Task: estimate the DFT-PBEsol result for randomly placed Cl atoms on Ru sites in RuAl (space group Pm-3m) (11.8 per 100 lattice sites, or 24% of the Ru sites) (remark: the lattice partly rebuilt itself on relaxing).
Answer: typical nearest-neighbor distance d(Cl–Cl) 2.92 Å, typical nearest-neighbor distance from Cl to Ru 2.48 Å, typical nearest-neighbor distance from Cl to Al 2.36 Å, typical nearest-neighbor distance d(Ru–Ru) 2.97 Å, typical nearest-neighbor distance from Ru to Al 2.48 Å and typical nearest-neighbor distance d(Al–Al) 2.77 Å

Task: estimate the rev-vdW-DF2 result for the CH3CHC adsorbate on an ε-TaN(10-11) slab with N termination.
Answer: minimum adsorbate–surface C–Ta distance 2.15 Å, maximum C–C bond distance in the adsorbate 1.50 Å and C–H bond distance in the adsorbate 1.10 Å

Q: What does DFT (r2SCAN) give for the 24 Ga atoms in low-density a-InGaZnO4 (ρ = 4.75 g/cm³) (pristine, quenched model 1) (remark: such values missed their lab check; a learned potential made the glass)?
A: The ⁷¹Ga C_Q magnitude averaged over all sites is 17.3 MHz and the mean absolute ⁷¹Ga C_Q of the 22 GaO4 sites is 17.8 MHz.

Task: estimate the hybrid DFT (HSE06) result for the N_O-Cu_i associate in alpha-quartz silicon dioxide (space group P3221) (charge +1, spin 1/2, about C1 symmetry, nucleus: Cu with 1 N at 1.82 Å and 3 O at 1.93 to 2.31 Å, part of the defect and with the most spin) (remark: not checked against measurements).
Answer: e²Qq/h for ⁶³Cu -61.1 MHz and nuclear quadrupole coupling asymmetry η 0.37